Task: estimate the rev-vdW-DF2 result for the surface step OC(O)CHC(O)O* + O* → OC(O)CC(O)O* + OH* on the (111) face of platinum (remark: this method missed its lab check).
Answer: activation barrier from the separately adsorbed reactants 1.53 eV

Q: What does rev-vdW-DF2 give for the ALD surface step MoF<sub>6</sub>* + Zn* → MoF<sub>5</sub>* + ZnF* on Mo(110) with 14.3 nm⁻² of preadsorbed Zn (A = 1.12 nm²) (remark: this method missed its lab check on clean surfaces' barriers; the barrier may be too low, as DFT didn't follow the whole path; DFT didn't follow the whole path)?
A: The activation barrier from the separately adsorbed reactants is 0.37 eV.

Q: What does optB88-vdW//rev-vdW-DF2 give for the reaction Ir(EtCp)(cod)* + O* → Ir(cyclo[C(CHCH3)CHCHCHCH])(cod)* + OH* on Ir(211) precovered with 7.7 O per nm² (1.82 nm² cell, cod: 1,5-cyclooctadiene) (remark: the same calculation in rev-vdW-DF2 missed its lab check on clean surfaces' barriers)?
A: The activation barrier from the separately adsorbed reactants is 0.82 eV.

Q: What does rev-vdW-DF2 give for the reaction Ru(chd)(CO)3* + O* → Ru(cyclo[CH2CHCHCHCHCH])(CO)3* + OH* on Ru(10-15) (chd: 1,3-cyclohexadiene) (remark: this method missed its lab check; the barrier may be far too high, as the path may not begin at the reactant's lowest pose)?
A: The activation barrier from the separately adsorbed reactants is 1.74 eV.